DFT results

The reaction P-O + NH3 → P-NH2 + H-O of one molecule with one P-O bond in Si₃₂P₄O₇₄ model of phosphosilicate glass with one phosphorus atom per eight silicon atoms (at a representative 1.57 Å P–O bond, attacked P coordinated by 4 O, leaving O by 1 P and 1 Si, P–O–Si angle 134°) was studied in r2SCAN+rVV10 (remark: the glass is a bond-switching model), where its change in zero-point energy on forming the prereaction complex from the gas-phase molecule and the empty glass equals 0.05 eV.